1. hydroxylated monoclinic ZrO2(-111), with 4.5 bridging OH per nm², reaction O-H* + Ru(EtCp)(NC4H4) → O-Ru(EtCp)* + pyrrole (Ru(EtCp)(NC4H4) = (ethylcyclopentadienyl)(pyrrolyl)ruthenium), 1.33 nm² cell: HSE06-D3(BJ)//r²SCAN+rVV10 (remark: not checked against measurements) energy of the adsorbed products relative to the separated reactants -1.32 eV, ΔE, separated reactants → separated products -0.08 eV, reaction energy from the separated reactants to the separated products, with the surface annealed -0.19 eV, byproduct desorption energy, E_des 1.24 eV
2. COH* → OH* + C* on Rh(211): rev-vdW-DF2 (remark: not checked against measurements) ΔE_r (each adsorbed species calculated separately) -0.55 eV
3. a-SiO2 with a surface OH coverage of 4.1 per nm², reaction C2H5O* + H2 → EtOH + H* at a full inhibitor layer of ethanol (bound by EtOH + OH* → C2H5O* + H2O; 3.4 per nm²), 1.45 nm² of surface per supercell: HSE06-D3(BJ)//r²SCAN+rVV10 (remark: r2SCAN+rVV10 missed its lab check on layers' densities and losses; one patch of a glass that a learned potential made; the slab has a lower form) energy of the adsorbed products relative to the separated reactants 0.75 eV, ΔE, separated reactants → separated products 1.21 eV, byproduct desorption energy, E_des 0.46 eV
4. Al(C2H5)Cl* fragmentation step giving AlCl* + C2H5* on a RhAl(110) slab with an Al/Rh mixed termination: rev-vdW-DF2 (remark: this method puts whole depositions too far uphill) ΔE_r (each adsorbed species calculated separately) 0.09 eV
5. dissociation of adsorbed CH3C(CH3)N into CH3C(CH2)N* and H* on Si-terminated CoSi2(111): optB88-vdW//rev-vdW-DF2 (remark: not checked against measurements) ΔE_r (each adsorbed species calculated separately) 0.05 eV
6. C2H6(a) → C2H5(a) + H(a) on the Ru(10-15) facet: RPBE//rev-vdW-DF2 (remark: not checked against measurements) ΔE_r (each adsorbed species calculated separately) -0.19 eV
7. clean (110) surface of tungsten, reaction Hf(NMe2)4 → C8H23HfN4* + H* (by C-H scission; Hf(NMe2)4 = tetrakis(dimethylamido)hafnium) at a full inhibitor layer of isopropanol (bound by iPrOH → C3H7O* + ½ H2; 4.0 per nm²), less one molecule per cell,, 1.48 nm² of surface per supercell: optB88-vdW//r²SCAN+rVV10 (remark: not checked against measurements) energy of the adsorbed products relative to the separated reactants -0.69 eV
8. Al(CH3CH(CH2)CH3)(CH3)* → Al(CH3)* + CH3CH(CH2)CH3* on the Al-terminated γ-TiAl(110) surface: r²SCAN+rVV10//rev-vdW-DF2 (remark: this method puts whole depositions too far uphill; the slab's lower magnetic state isn't used) ΔE_r (each adsorbed species calculated separately) 0.01 eV
9. CH2NC(CH3)NC(a) → CHNC(CH3)NC(a) + H(a) on the Co(0001) facet: optB88-vdW//rev-vdW-DF2 (remark: not checked against measurements) ΔE_r (each adsorbed species calculated separately) -0.21 eV
10. Si(111) with one H on each top Si atom, etch step (*Si)SiH2(OH) → *Si(OH) + SiH2(g) (SiH2 leaving), periodic surface cell, 1.15 nm² in area: ωB97M-V//r²SCAN+rVV10 (remark: r2SCAN+rVV10 missed its lab check on desorption; a structure isn't fully relaxed) energy change of reaction through to fully separated products 2.80 eV
11. the reaction CHCO* + O* → CCO* + OH* on Cu(111): optB88-vdW//rev-vdW-DF2 (remark: not checked against measurements) ΔE_r (each adsorbed species calculated separately) -0.55 eV
12. scission of surface-bound Ir(CH2CHCH2)(CO)2 into surface-bound Ir(CH2CHCH2)(CO) and CO on Ir(211): rev-vdW-DF2 (remark: this method puts whole depositions too far uphill) ΔE_r (each adsorbed species calculated separately) -0.65 eV
13. Cu2O(100) model of the Cu native oxide, with 5.6 bridging OH sites per nm², reaction C5H7O2* + H2 → Hacac + H* at a full inhibitor layer of acetylacetone (enol) (bound by Hacac + OH* → C5H7O2* + H2O; 2.8 per nm²), 1.43 nm² of surface per supercell: optB88-vdW//r²SCAN+rVV10 (remark: r2SCAN+rVV10 missed its lab check on layers' densities and losses) energy of the adsorbed products relative to the separated reactants -0.05 eV, ΔE, separated reactants → separated products 0.70 eV, byproduct desorption energy, E_des 0.75 eV
14. cleavage of hydrogen from surface-bound SiHBr3, with SiBr3 and H both staying adsorbed, on tetragonal MoSi2(112) terminated by silicon: optB88-vdW//rev-vdW-DF2 (remark: not checked against measurements) ΔE_r (each adsorbed species calculated separately) -1.29 eV
15. scission of surface-bound SiCl2CH3 into surface-bound CH3 and SiCl2 on Ni(111): r²SCAN+rVV10//rev-vdW-DF2 (remark: not checked against measurements) ΔE_r (each adsorbed species calculated separately) 0.19 eV
16. monoclinic HfO2(-111) ALD starting surface with 2.3 terminal hydroxyls and 2.3 bridging hydroxyls (OH) per nm², reaction Mo(CO)6 → Mo(CO)5* + CO (neutral ligand's displacement), slab model with a 1.31 nm² lateral cell: ωB97M-V//r²SCAN+rVV10 (remark: not checked against measurements) energy of reaction between isolated reactants and isolated products -0.25 eV, product-complex energy relative to the separated reactants (products adsorbed, not yet desorbed) -0.57 eV, E_des (product) 0.33 eV
17. scission of surface-bound Mo(C6H6)2 into surface-bound Mo(C6H6) and C6H6 on Mo(110): optB88-vdW//rev-vdW-DF2 (remark: this method puts whole depositions too far uphill) ΔE_r (each adsorbed species calculated separately) -3.30 eV
18. a-TiO2 with a surface OH coverage of 4.1 per nm², reaction MoO2Cl2 → MoO2Cl* + Cl*, 1.46 nm² of surface per supercell: HSE06-D3(BJ)//r²SCAN+rVV10 (remark: not checked against measurements; one patch of a glass that a learned potential made) energy of the adsorbed products relative to the separated reactants -0.98 eV
19. otherwise H-passivated GaN(0001) slab in which one Al replaces the nearest like top-layer atom not bonded to the reactive site, reaction NH2* + H* → NH3(g) (recombinative desorption) at two neighbouring top atoms (Ga-NH2 and Ga-H), 0.75 ML H coverage, 1.05 nm² surface cell: ωB97M-V//r²SCAN+rVV10 (remark: not checked against measurements; the surface rearranged as it relaxed) net reaction energy to the desorbed, separated products 3.12 eV, pre-desorption reaction energy (to adsorbed products) 1.17 eV, E_des (product) 1.95 eV
20. dissociation of adsorbed SiH3N(CH3)2 into SiH2N(CH3)2* and H* on Si-terminated NiSi2(111): optB88-vdW//rev-vdW-DF2 (remark: not checked against measurements) ΔE_r (each adsorbed species calculated separately) -0.43 eV
21. TaN(10-11) surface reaction CHOH* → COH* + H* (ε phase, N-terminated slab): rev-vdW-DF2 (remark: not checked against measurements) ΔE_r (each adsorbed species calculated separately) -0.45 eV
22. clean TiN(100), reaction [C6H4N3]* + MoO2Cl2 → Cl* + [C6H4N3]MoO2Cl* at a full inhibitor layer of benzotriazole (bound by benzotriazole → C6H4N3* + ½ H2; 5.0 per nm²), less one molecule per cell,, 1.78 nm² of surface per supercell: optB88-vdW//r²SCAN+rVV10 (remark: not checked against measurements) energy of the adsorbed products relative to the separated reactants -0.06 eV
23. bare C54 TiSi2(001) surface, reaction [C4H9S]* + MoCl5 → Cl* + [C4H9S]MoCl4 at a full inhibitor layer of butanethiol (bound by BuSH → C4H9S* + H*; 5.1 per nm²), less one molecule per cell,, 1.57 nm² of surface per supercell: r²SCAN+rVV10 (remark: not checked against measurements; the slab has a lower form) ΔE, separated reactants → separated products 0.08 eV
24. amorphous Si3N4 film surface with NH2 and NH site densities of 4.3 and 4.3 nm⁻², respectively, reaction [C2H3O2]* + Hf(NO3)4 → NO3* + [C2H3O2]Hf(NO3)3 at a full inhibitor layer of acetic acid (bound by AcOH + NH2* → C2H3O2* + NH3; 4.3 per nm²), 1.16 nm² of surface per supercell: HSE06-D3(BJ)//r²SCAN+rVV10 (remark: not checked against measurements; its edge-sharing tetrahedra may be unusually reactive; one patch of a glass that a learned potential made; the slab has a lower form) ΔE, separated reactants → separated products 1.04 eV